Computed values

Co substitution at Mo paired with a neighbouring H adatom, free-standing 2D 2H-MoS2 by HSE (remark: such sites, shapes and spins missed their lab check) -> net magnetic moment from spin at q = +1 1 μB, d_min(Co–S) in charge state +1 2.18 angstrom, net Bader charge of Co in the +1 charge state 0.64 e, d_min(H–S) in charge state +1 1.35 angstrom, height of hydrogen above the surface atomic plane of the 2D layer (charge state +1) 1.17 angstrom, net Bader charge of H in the +1 charge state 0.03 e
interstitial H near the SiO2/Si(110) interface, 1.3 Å into the amorphous SiO2 from interface 1, bonded to 2 Si at charge +1, bonded to 1 Si at charge -1 by HSE (remark: one site in one model; its rebonding leaves an atom further out short of a bond) -> net spin moment, q = -1 0.00 μB, H–Si bond length, the shortest bond of the H atom, in charge state -1 1.515 angstrom, q_IAO(H), charge state -1 -0.16 e
near-interface H interstitial in the o-HfO2(100)/a-SiO2 stack, 6.4 Å into the amorphous SiO2 from interface 1, bonded to 1 O at charge +1, bonded to 1 Si at charge -1 by HSE (remark: one site in one model; the H stays a proton, with its electrons on the stack's own atoms) -> net spin moment, q = 0 1 μB, H–O bond length, the shortest bond of the H atom, in charge state 0 0.961 angstrom, q_IAO(H), charge state 0 0.41 e, largest Hirshfeld atomic magnetic moment, on Si, in charge state 0 0.68 μB
a Si vacancy with added 2 H near the interface of nitrided SiO2 on 4H-SiC(11-20), 2.2 Å into the 4H-SiC from interface 1 by HSE (remark: one site in one model; the passivant doesn't stay bonded at the defect; the defect moves or rebonds away from this site; its rebonding leaves an atom further out short of a bond; its depth differs with its charge) -> net spin moment, q = +4 0.00 μB
carbon on the oxygen site with added hydrogen near the interface of a-HfO2 on a-InGa3Zn2O8, 0.1 Å into the amorphous HfO2 from interface 1 by HSE (remark: one site in one model; its depth differs with its charge) -> net spin moment, q = +1 0.00 μB
interstitial Ir atom in a-SiOₓ (x = 1.5), charge 0, mean over cells by r²SCAN (remark: the glass is a bond-switching model) -> total spin magnetic moment at the initial NEB endpoint 1 μB, distance between Ir and the closest neighboring atom in the initial configuration for migration 2.21 angstrom, distortion energy of the amorphous matrix in the initial state of migration 6.79 eV
P_Si–H complex near the Si(001)/Si3N4 interface, 1.2 Å into the Si from interface 1 by HSE (remark: one site in one model) -> net spin moment, q = +1 1 μB, largest Hirshfeld atomic magnetic moment, on P, in charge state +1 0.47 μB
P vacancy near the Al2O3/InP(001) (In-terminated) interface, 4.9 Å into the InP from interface 2, the lower cation-terminated (001) face of InP against Al2O3, at a site bonded to 4 In by HSE (remark: one site in one model) -> net spin moment, q = +3 0.00 μB, minimum In–In distance across the vacancy (q = +3) 5.10 angstrom